r2SCAN run on Si: the Si(001) surface with 1 N, 3 P and 2 H added, and 3 Si removed, structure 87fc09 finished: net change in energy since the start = -0.43 eV
r2SCAN run on HfO2: monoclinic HfO2 with 3 C, 1 F and 1 H added, and 3 O removed, in charge state +2, structure 0e5548 finished: net change in energy since the start = -6.06 eV